{"formula": "substitutional aluminum (Al_Ga) near the interface in an amorphous Al₂O₃-on-InGaZnO₄ stack, both layers amorphous", "case": "2.6 Å into the a-InGaZnO₄ from interface 2", "xc": "r2SCAN", "remark": "one site in one model; shallow levels aren't counted", "stable charge across the gap of amorphous InGaZnO4 [e]": 0.00}